DFT results

| Compound | Space group | Case | Functional | Lattice thermal conductivity within one 100 nm grain (a) [W/(m K)] | Lattice thermal conductivity within one 100 nm grain (b) [W/(m K)] | Lattice thermal conductivity within one 100 nm grain (c) [W/(m K)] |
|---|---|---|---|---|---|---|
| BiGeTe3 | C2/m | temperature: 300 K | r²SCAN+rVV10 | 0.35 | 1.0 | 1.5 |
| SrCo6O11 | P6_3/mmc | temperature: 300 K | r²SCAN+U | 8.8 | 8.8 | 5.9 |